Within r2SCAN with semicore states, a Ga atom (bonded to 5 O at 1.91 to 1.98 Å) in amorphous InGaZnO4 generated with a cooling rate of 270 K/ps (defect-free, melt-quenched sample 5) (remark: such values missed their lab check; a learned potential made the glass) is found to have a gallium-71 quadrupolar coupling C_Q of 22.3 MHz.